With r²SCAN, we obtain for Cd impurity at the Σ7 (321)[-111] symmetric tilt grain boundary of face-centered cubic Al (substituting on the most compressed Al site, one solute atom per 1.19 nm²) (remark: this method missed its lab check) a ΔE_seg (bulk Al substitutional reference, negative = exothermic segregation) of 0.02 eV.